Computed values

DFT (r2SCAN) predicts that a (103) slab of tetragonal YbPd2Ge2 (ytterbium palladium germanide) [I4/mmm] (top layer Pd, then Ge) has a workfunction of 4.18 eV. DFT (r2SCAN) predicts that a (101) slab of tetragonal BaLa2FeS5 (barium lanthanum iron sulfide) [I4/mcm] (top layer half a layer of S, then La) has an atom-projected moment m of the Fe atoms closest to the surface of 3.35 μ_B. r2SCAN with HSE06 band edges predicts that a ruthenium vacancy in marcasite-type RuSb2 (defect formation energy minimized over growth conditions) (remark: further charges may be stable) has a formation energy at the VBM for charge state +2 of 2.07 eV, a formation energy at the VBM for charge state +1 of 1.76 eV, a formation energy at the VBM for charge state 0 of 1.51 eV and a formation energy at the VBM for charge state -1 of 2.29 eV. hybrid DFT (HSE06) gives a (001) slab of orthorhombic BiCuPdS3 (bismuth copper palladium sulfide) [P212121] (top layer Cu, then 2 S, from the bulk band edges) an ionization potential of 5.72 eV. DFT (r2SCAN) gives a (100) slab of tetragonal SrAu3Ga4 intermetallic [P4/mmm] (top layer SrAuGa2, then Au2Ga2) a workfunction of 3.61 eV. hybrid DFT (HSE06) predicts that O on F's site next to a vacancy of Ca in CaF2 [Fm-3m] (remark: O_F–v_Ca(-3) may not be converged; O_F–v_Ca can rearrange into a lower defect) has a (-2/-3) thermodynamic transition level above the valence band edge of 6.21 eV and a (-2/-3) thermodynamic transition level below the conduction band edge of 3.24 eV. DFT (r2SCAN) predicts that a neutral niobium vacancy in monoclinic CuNb2O6 (4e site (0.27, 0.16, 0.65), under Nb-rich conditions) has an energy of formation with atoms fixed at their unrelaxed positions of 17.84 eV. r2SCAN+rVV10 predicts that the (10-10) surface of Ba3Sr3As2P4 [P-62m] (ending in Ba over 2 P) has an outward relaxation of surface Ba atoms relative to the slab center of 0.01 Å. r2SCAN+U predicts that a (10-10) slab of trigonal Sr3MnSn2O9 (strontium manganese tin oxide) [P-3m1] (top layer half a layer of O, then SrMnO and, on the other side, top layer half a layer of O, then SrSnO, 2 O and SrSnO) has a mean surface energy γ of 1.32 J m⁻², an occupied surface-state energy relative to the VBM of 0.50 eV and an average of the principal surface stresses (mean of both faces, tension positive) of 0.7 N/m. hybrid DFT (HSE06) gives an oxygen-on-nitrogen antisite defect in triclinic ZnGa3ON3 [P1] (site at 0.15 0.33 0.44, multiplicity 1, Wyckoff letter a) a (+1/0) thermodynamic transition level above the valence band edge of 2.58 eV and a (+1/0) thermodynamic transition level below the conduction band edge of 0.03 eV. r2SCAN with HSE06 band edges gives an oxygen vacancy in baddeleyite-type HfO2 (atomic position 4e: 0.43, 0.17, 0.66) (remark: further charges may be stable) a N_unpaired (q = +2) of 0.00, a N_unpaired (q = +1) of 1, a N_unpaired (q = 0) of 0.00, a N_unpaired (q = -1) of 1 and a N_unpaired (q = -2) of 0.00. DFT (r2SCAN) gives a neutral strontium vacancy in orthorhombic SrMgGe (strontium magnesium germanide) [Pnma] (Sr-rich regime) an energy of formation with atoms fixed at their unrelaxed positions of 2.85 eV and a change in total magnetic moment of 0.0 μ_B. r2SCAN with HSE06 band edges predicts that a titanium-on-aluminum substitution in 2H-AgAlO2 (remark: further charges may be stable) has an emission FWHM at room temperature for hole capture in charge state 0 of 0.42 eV. r2SCAN with HSE06 band edges gives a titanium-on-niobium substitution in monoclinic InNbO4 (indium niobium oxide) [C2/m] (remark: further charges may be stable) a N_unpaired (q = 0) of 1 and a N_unpaired (q = -1) of 0.00. hybrid DFT (HSE06) predicts that a beryllium-on-gallium substitution adjacent to a tellurium-on-arsenic substitution in ZB GaAs (remark: shallow levels aren't counted) has an only thermodynamically stable charge state of 0 e. r2SCAN with HSE06 band edges gives Dy on Ca's site in Ca3In2Si3O12 [Ia-3d] (remark: further charges may be stable) a number of unpaired non-4f electrons (q = +1) of 0.00 and a number of unpaired non-4f electrons (q = 0) of 1. hybrid DFT (HSE06) gives a (110) slab of monoclinic BaSn2O3 (barium tin oxide) [C2/c] (top layer O, then 2 Sn, O and Ba2O2, from the bulk band edges) an ionization potential of 4.61 eV. hybrid DFT (HSE06) gives a sulfur-on-oxygen antisite defect in tetragonal Sm2Ti2O5S2 [I4/mmm] (site at 0 0 0, multiplicity 2, Wyckoff letter a) (remark: 4f levels left out) a (+2/0) thermodynamic transition level above the valence band edge of 0.09 eV and a (+2/0) thermodynamic transition level below the conduction band edge of 1.88 eV. DFT (r2SCAN) gives the (110) surface of Bi3RhO7 [C2221] (ending in half a plane of O over 3 O) a workfunction of 5.51 eV. DFT (r2SCAN) gives a disordered solid solution of Co0.5Ru0.5Si [P213] (remark: Its Co was calculated without spin, though such an ion may have a moment. In our three tests the state with spin was the lower, so these values may be a wrong state's) an average first-neighbour Ru–Ru interatomic distance of 2.84 Å, an average ruthenium–cobalt nearest-neighbour (NN) separation of 2.79 Å, an average ruthenium–silicon nearest-neighbour (NN) separation of 2.48 Å, an average first-neighbour Co–Co interatomic distance of 2.77 Å and an average cobalt–silicon nearest-neighbour (NN) separation of 2.42 Å. r2SCAN with HSE06 band edges gives a carbon vacancy in tetragonal LiCa2C3H [P4/mbm] (Wyckoff 2d, x = 0, y = 0.5, z = 0, most favourable chemical potentials for this defect) a formation energy at the VBM for charge state +2 of -0.59 eV, a formation energy at the VBM for charge state +1 of 0.37 eV, a formation energy at the VBM for charge state 0 of 1.49 eV, a formation energy at the VBM for charge state -1 of 3.07 eV and a formation energy at the VBM for charge state -2 of 4.86 eV. r2SCAN with HSE06 band edges predicts that Zn vacancy in chalcopyrite ZnSnP2 [I-42d] (in the growth that favours it most) (remark: further charges may be stable) has a midgap formation energy of 1.83 eV. DFT (r2SCAN) gives a (0001) slab of hexagonal HfCuGa intermetallic [P63/mmc] (top layer half a layer of Hf, then CuGa) a workfunction of 3.07 eV. r2SCAN+rVV10 with HSE06 band edges predicts that a sulfur-on-thallium antisite defect in rhombohedral TlNdS2 (thallium neodymium sulfide) [R-3m] (defect formation energy minimized over growth conditions) has a formation energy at the VBM for charge state 0 of 1.82 eV and a formation energy at the VBM for charge state -1 of 1.83 eV.